When a neutral Ni vacancy in IrNiGe2Si2 in R-3m (24-atom cell) is calculated with r2SCAN, the mean outward shift of the defect site's first shell of neighbours is 0.011 Å and the largest shift of a host atom is 0.512 Å.